Simulation summary

HSE06 hybrid DFT gives CsTlCa2F6 in Fm-3m an enthalpy of formation of -3.35 eV per atom. r2SCAN meta-GGA predicts that BaSrFeNbO6 in F-43m has a ρ of 6.01 g/cc, a decomposition energy ΔEd (compound minus competing phases) of 7 meV per atom and a cohesive energy of 6.05 eV per atom.